Computed values

Cl at the fcc Cu Σ13 (510)[001] symmetric tilt boundary (one solute atom per 0.98 nm²) was studied in r2SCAN (remark: not checked against measurements), where its free surface segregation energy E_seg (bulk Cu substitutional reference, as-cleaved solute site, exothermic negative) equals -4.12 eV.